NbVO₅ (Pmn2₁), +2.4% biaxial strain parallel to (001)
functional: GGA-PBEsol
remark: without LO-TO splitting
highest optical phonon frequency at Γ: 978 cm⁻¹

HfSnS2Te2 (P3m1)
functional: HSE06+D3(BJ)
D(E) averaged from about 0.2 eV below to about 0.2 eV above E_F: 0.117 states/eV per atom
Voigt–Reuss–Hill shear modulus: 19.32 GPa
E_VRH: 49.55 GPa
single-crystal elastic constant C11: 97.27 GPa
single-crystal elastic constant C12: 33.00 GPa
single-crystal elastic constant C13: 15.95 GPa